First-principles data

Measurements on Cu2CoSnS4 (I-42m) find a = 5.396 Å (tetragonal).
Q: What does vdW-DF2 give for Cu2CoSnS4 (I-42m)?
A: The lattice parameter a is 5.586 angstrom and the c lattice constant is 11.112 angstrom.

Task: estimate the rVV10 result for CsCl-type CsBr (Pm-3m).
Answer: volume 39 Å^3/atom

Task: estimate the r2SCAN0 result for Ba3Cr2O8 (R-3m).
Answer: Cr spin moment 0.78 μ_B

Task: estimate the HSE06+D3 result for AgHf (P4/nmm).
Answer: formation energy -0.1 eV/atom